Simulation summary

With HSE06 on r²SCAN geometries, we obtain for an O atom (bonded to 2 In and 1 Ga; 4.00 Å from the defect) at interstitial H (charge -1; as H on metal; nearest metals In at 1.8 Å, In at 2.0 Å, Ga at 2.7 Å, In at 3.5 Å and In at 3.6 Å) in amorphous In-Ga oxide (In:Ga = 2:1) (remark: such values missed their lab check; a learned potential made the glass; usually not the lowest form at this charge; includes a lasting rearrangement of the glass) a quadrupole coupling C_Q of ¹⁷O of 5.89 MHz. Calculations on an O atom (bonded to 3 Ga at 1.83 to 2.00 Å) in amorphous InGaO_x (In/Ga = 1/5) (defect-free, melt-quenched sample 5) with r²SCAN with semicore states (remark: such values missed their lab check; a learned potential made the glass) yield a quadrupole coupling C_Q of ¹⁷O of 5.12 MHz. Calculations on an O atom (bonded to 2 In and 2 Ga; 3.99 Å from the defect) at an O vacancy (charge 0; the missing O was bonded to 2 In and 2 Ga; nearest metals Ga at 1.7 Å, Ga at 1.8 Å, In at 2.0 Å, In at 2.4 Å and In at 3.5 Å) in non-crystalline In–Ga–Zn oxide with [In]:[Ga]:[Zn] = 3:2:1 with r2SCAN (remark: such values missed their lab check; a learned potential made the glass; includes a lasting rearrangement of the glass) yield a quadrupole coupling C_Q of ¹⁷O of -2.69 MHz and a field-gradient asymmetry η of 0.47. With LAK on r²SCAN geometries, we obtain for an O atom (bonded to 1 In and 3 Zn; 3.43 Å from the defect) at an O vacancy (charge +2; the missing O was bonded to 4 Zn; nearest metals Zn at 2.0 Å, Zn at 2.1 Å, Zn at 2.1 Å, Zn at 2.3 Å and Ga at 3.3 Å) in non-crystalline In–Ga–Zn oxide with [In]:[Ga]:[Zn] = 5:1:6 (remark: such values missed their lab check; a learned potential made the glass; the sign means little, as η is near 1) a quadrupole coupling C_Q of ¹⁷O of 1.58 MHz. With LAK on r²SCAN geometries, we obtain for an O atom (bonded to 2 In and 2 Zn at 1.94 to 2.40 Å) in non-crystalline In–Ga–Zn oxide with [In]:[Ga]:[Zn] = 3:1:1 (defect-free, melt-quenched sample 8) (remark: such values missed their lab check; a learned potential made the glass) a quadrupole coupling C_Q of ¹⁷O of 2.71 MHz. With HSE06 on r²SCAN geometries, we obtain for an O atom (bonded to 1 In and 2 Ga; 3.90 Å from the defect) at an O vacancy holding one H (charge -1; as H on metal; the missing O was bonded to 2 In and 1 Ga; nearest metals Ga at 1.5 Å, In at 1.8 Å, In at 2.3 Å, Ga at 3.0 Å and Ga at 3.3 Å) in amorphous InGaO_x (In/Ga = 1/1) (remark: such values missed their lab check; a learned potential made the glass; it may ionize in a larger cell; metals trap two of the electrons, and in HSE06 such forms are almost never as stable as charge +1) a quadrupole coupling C_Q of ¹⁷O of 6.09 MHz. Calculations on an O atom (bonded to 2 Ga and 1 Zn; 3.60 Å from the defect) at an O vacancy holding one H (charge -1; as H on metal; the missing O was bonded to 1 In, 1 Ga and 1 Zn; nearest metals Ga at 1.8 Å, Zn at 2.1 Å, In at 2.6 Å, Zn at 3.0 Å and Ga at 3.2 Å) in non-crystalline In–Ga–Zn oxide with [In]:[Ga]:[Zn] = 1:2:1 with LAK on r²SCAN geometries (remark: such values missed their lab check; a learned potential made the glass; it may ionize in a larger cell; metals trap two of the electrons, and in HSE06 such forms are almost never as stable as charge +1) yield a quadrupole coupling C_Q of ¹⁷O of 5.11 MHz. Calculations on an O atom (bonded to 2 In, 1 Ga and 1 Zn; 3.88 Å from the defect) at an O vacancy holding two H (charge 0; as two H on metals; the missing O was bonded to 3 Ga and 1 Zn; nearest metals Ga at 1.7 Å, Ga at 2.0 Å, Ga at 2.4 Å, Zn at 2.7 Å and Ga at 3.5 Å) in non-crystalline In–Ga–Zn oxide with [In]:[Ga]:[Zn] = 1:4:1 with r2SCAN (remark: such values missed their lab check; a learned potential made the glass; the sign means little, as η is near 1) yield a quadrupole coupling C_Q of ¹⁷O of -3.19 MHz and a field-gradient asymmetry η of 0.90. With LAK on r²SCAN geometries, we obtain for an O atom (bonded to 1 In and 2 Ga; 3.82 Å from the defect) at interstitial H (charge +1; as a hydroxyl; nearest metals Ga at 2.4 Å, In at 2.6 Å, In at 2.7 Å, In at 3.0 Å and Ga at 3.1 Å) in amorphous In-Ga oxide (In:Ga = 1:2) (remark: such values missed their lab check; a learned potential made the glass) a quadrupole coupling C_Q of ¹⁷O of 4.87 MHz. With LAK on r²SCAN geometries, we obtain for an O atom (bonded to 1 In and 2 Zn; to 2 In and 2 Zn without the defect; 3.98 Å from the defect) at interstitial H (charge -1; as a hydroxyl; nearest metals Zn at 2.6 Å, Zn at 2.7 Å, In at 3.0 Å, Ga at 3.5 Å and In at 3.8 Å) in low-density a-InGaZnO$_4$ (ρ = 4.75 g/cm³) (remark: such values missed their lab check; a learned potential made the glass; the structure isn't a minimum in HSE06; metals trap two of the electrons, and in HSE06 such forms are almost never as stable as charge +1; includes a lasting rearrangement of the glass) a quadrupole coupling C_Q of ¹⁷O of -3.14 MHz. With r2SCAN, we obtain for an O atom (bonded to 3 In; 2.90 Å from the defect) at interstitial H (charge -1; as H on metal; nearest metals In at 1.9 Å, In at 2.0 Å, In at 2.8 Å, In at 3.0 Å and In at 3.3 Å) in a-In$_2$O$_3$ (remark: such values missed their lab check; a learned potential made the glass; usually not the lowest form at this charge) a quadrupole coupling C_Q of ¹⁷O of 5.39 MHz and a field-gradient asymmetry η of 0.52. With r²SCAN with semicore states, we obtain for an O atom (bonded to 3 Ga at 1.88 to 2.01 Å) in amorphous GaZnO_x (Ga/Zn = 5/1) (defect-free, melt-quenched sample 4) (remark: such values missed their lab check; a learned potential made the glass) a quadrupole coupling C_Q of ¹⁷O of 5.90 MHz. With LAK on r²SCAN geometries, we obtain for an O atom (bonded to 1 Ga and 2 Zn; 3.01 Å from the defect) at an O vacancy holding one H (charge +1; as H on metal; the missing O was bonded to 1 Ga and 3 Zn; nearest metals Zn at 1.7 Å, Zn at 2.1 Å, Zn at 2.2 Å, Ga at 3.0 Å and Zn at 3.4 Å) in amorphous GaZnO_x (Ga/Zn = 1/5) (remark: such values missed their lab check; a learned potential made the glass) a quadrupole coupling C_Q of ¹⁷O of -4.42 MHz. With HSE06 on r²SCAN geometries, we obtain for an O atom (bonded to 3 In and 1 Zn; 1.74 Å from the defect) at two interstitial H from a split H2 (charge 0; as one H on metal and a hydroxyl; the metals nearest to either H are Zn at 1.6 Å, Zn at 1.7 Å, In at 2.6 Å, Zn at 2.6 Å and In at 2.6 Å) in amorphous InZnO_x (In/Zn = 2/1) (remark: such values missed their lab check; a learned potential made the glass) a quadrupole coupling C_Q of ¹⁷O of 3.09 MHz. With HSE06 on r²SCAN geometries, we obtain for an O atom (bonded to 3 In and 1 Zn; 2.96 Å from the defect) at interstitial H (charge -1; as a hydroxyl; nearest metals Zn at 2.4 Å, Zn at 2.5 Å, In at 2.7 Å, In at 3.0 Å and Zn at 3.1 Å) in non-crystalline In–Ga–Zn oxide with [In]:[Ga]:[Zn] = 5:1:3 (remark: such values missed their lab check; a learned potential made the glass; it may ionize in a larger cell; metals trap two of the electrons, and in HSE06 such forms are almost never as stable as charge +1) a quadrupole coupling C_Q of ¹⁷O of -2.75 MHz. Calculations on an O atom (neighbours Zn at 1.93 Å (which has 4 O), Ga at 1.94 Å (4 O), Ga at 1.96 Å (5 O); 3.5 Å from the defect) at interstitial H (charge -1; as H on metal; nearest metals Ga at 1.5 Å, Zn at 2.1 Å, Ga at 2.7 Å, Zn at 2.9 Å and Ga at 3.1 Å) in amorphous GaZnO_x (Ga/Zn = 1/1) with HSE06 on r²SCAN geometries (remark: such values missed their lab check; a learned potential made the glass; usually not the lowest form at this charge) yield a quadrupole coupling C_Q of ¹⁷O of -4.07 MHz and a field-gradient asymmetry η of 0.70.